Simulation summary

Crystal, Symmetry, Theory, EFG tensor eigenvalue Vzz for Rb [×10²¹ V/m²], ηQ(Rb), Absolute value of eQV_zz/h at the rubidium nucleus [MHz], Maximum rubidium nuclear quadrupole resonance (NQR) frequency [MHz]
RbAuUTe3, Cmcm, r2SCAN+rVV10, 0.75, 0.49, 2.43, 1.26